Q: What does revPBE+D3(BJ) give for CuSbPCl (space group P3m1) ((0001) biaxial strain, ε = -0.75%)?
A: The theoretical direct gap Eg,dir is 0.805 eV.

Task: estimate the PBEsol result for As2RuFeO6 (space group R3m) (remark: doubtful).
Answer: V/N 12.9 Å^3/atom

Task: estimate the PET-MAD-S 1.6 (machine-learned potential) result for HfZr4V2N7 (space group Cm) ((001) biaxial strain, ε = +2%).
Answer: V/N 11.5 Å^3/atom

Q: What does PBEsol give for TiTaO4 (space group Cmmm)?
A: The calculated density is 7.317 g/cc, the nearest-neighbor distance averaged over all atoms is 1.996 Å, the cell length a is 6.612 Å, the length of lattice vector b is 6.742 Å, the lattice constant c is 2.981 Å and the average nearest-neighbor distance at the 6-coordinate Ta site is 2.010 Å.